According to PBE, a P dopant on a Ge site (PGe) in Ge4SiSn3 (space group P-43m, No. 215) (25% P-doped) has a cell parameter a of 6.037 angstrom, a ⟨dNN⟩ (dopant site, 4-fold coordination) of 2.602 angstrom and a volumetric strain based on volume per atom of -0.877 %.
According to PBE, AlGa2O6Sc (space group Cm, No. 8) has a formation energy from the elements of -2.54 eV/atom.
At the LDA level, the (10-10) facet of 2H-CSi (H-capped slab of thickness 10.6 Å) shows a nucleus-to-nucleus film thickness excluding hydrogen atoms of 8.778 angstrom and a shortest distance between non-H atoms of 1.859 angstrom.
According to PBEsol, HfO8SiSn2 (space group P-1, No. 2) has a hole effective mass mh* harmonically averaged over directions of 2.961 m_0.
At the LAK level, alpha-GeTe (space group R3m) (under +1% of biaxial strain in the (0001) plane) shows a computed largest energy gap near the Fermi level of 0.211 eV and a computed energy gap between occupied and unoccupied states of 0.211 eV. When unstrained GeTe (R3m) is measured, the optical gap is 0.5 eV.
At the PBEsol level, Ag4BC3 (space group P-6m2, No. 187) shows an atomic volume of 12.9 Å3/atom.
According to RPBE, the (101) surface of Ta2Si (space group I4/mcm) (9.8 Å film) (remark: doubtful: it includes the strain energy of another functional's geometry) has a surface formation energy of 2.43 J m⁻².
According to LDA, a (100)-oriented film of Pd2Si2Th (t ≈ 10 Å, outermost Pd atoms replaced with Fe) (remark: doubtful) has an electronic density of states near the Fermi level (within about 0.2 eV) of 0.789 states/eV per atom.
At the PBE level, GeHf5N8 (space group I-4, No. 82) shows a cell parameter a of 7.568 angstrom and a length of lattice vector c of 7.252 angstrom.
At the optB86b-vdW level, the (11-20) facet of AgBrGaN (space group R3m, No. 160) (10.0 Å thick layer) shows an electron affinity (EA) of 5.65 eV.
According to PBEsol, the (0001) facet of O2Sn (space group P3121, No. 152) (10.4 Å thick layer) has a surface formation energy of 0.60 J m⁻².
According to r²SCAN+SOC, a neutral vacant Ti site (VTi) in HfN3TiZr (space group P3m1, No. 156) (relative to the pure elements, supercell of 24 atoms) (remark: doubtful: it includes the strain energy of another functional's geometry) has a ΔEf of 2.93 eV.
At the Stillinger-Weber (force field) level, an isolated sheet of Mo3Se5Te (remark: doubtful: the cell and its end members may not have kept one structure) shows an E_mix (reference: MoTe2 and MoSe2 sheets of the same type) of 9.800 meV/atom.
According to PBE, the (010) facet of TaW (space group Cmmm, No. 65) (4.6 Å thick layer) has a ⟨dNN⟩ of 2.679 angstrom, a distance between the top and bottom atomic planes of the slab of 2.314 angstrom and a shortest nearest-neighbor distance of 2.565 angstrom.
According to PBE, the (110) facet of Pb4PtRh (space group Cmme, No. 67) (5.1 Å thick layer) has an electronic density of states near the Fermi level (within about 0.2 eV) of 0.690 states/eV per atom.
According to SevenNet-l3i5+D3(BJ) (machine-learned potential), O2Ti (space group P3121, No. 152) has a formation energy from the elements of -2.93 eV/atom. Experimentally, O2Ti (phase not stated) has a formation enthalpy of -944.7 kJ/mol (298 K).